First-principles data

Q: What does LDA give for a Ga1 Li2 P1 Te1(110) slab [P4/mmm] (thickness t = 5.0 Å) (remark: doubtful: it includes the strain energy of another functional's geometry)?
A: The surface energy is 0.46 J/m².

Q: What does WC give for an As1 Ga1 In1 P1(11-20) slab [R3m] (thickness t = 6.1 Å)?
A: The surface energy is 0.65 J/m².

Task: estimate the SevenNet-0 (machine-learned potential) result for an anti-ThCr2Si2-type La2BiO2(101) slab (thickness t = 11.6 Å).
Answer: surface energy 0.48 J/m²

Q: What does WC give for a Fe2 Pd1 Pt1(110) slab [Pmmm] (thickness t = 4.3 Å) (remark: doubtful: it includes the strain energy of another functional's geometry)?
A: The surface energy is 2.15 J/m².

Q: What does PET-OMAD-S (machine-learned potential) give for a C1 Si2(001) slab [Fd-3m] (thickness t = 4.0 Å)?
A: The surface energy is 0.86 J/m².

Q: What does r2SCAN+D3(BJ)-ATM give for the (11-20) surface of Ga2PSb [R3m] (4.1 Å film)?
A: The surface energy is 0.56 J/m².

Task: estimate the PET-OMat-S (machine-learned potential) result for the (110) surface of NiCuZn2 [Pmmm] (10.4 Å film).
Answer: surface energy 1.22 J/m²

Q: What does r²SCAN give for the (110) surface of WMoN2 [Pmm2] (5.0 Å film)?
A: The surface energy is 1.92 J/m².